Within r2SCAN, Ca2YBiO6 (space group R3) is found to have a nearest neighbours (Bi–O) of 2.10 Å, a nearest neighbours (Y–O) of 2.20 Å and a nearest neighbours (Ca–O) of 2.32 Å.